Task: estimate the rev-vdW-DF2 result for SiH2I2 on Cl-covered, Si-terminated TiSi2(111) (C54 phase, Cl coverage 10.3 nm⁻²) (slab area 1.36 × 10⁻¹⁴ cm² per cell) (remark: the surface itself rearranges; the layer rearranges into a lower form than its reference; the layer has a lower arrangement that the search missed; may include a further rebuilding of the surface).
Answer: longest I-Si bond length in the adsorbate 2.46 Å and longest Si-H bond length in the adsorbate 1.49 Å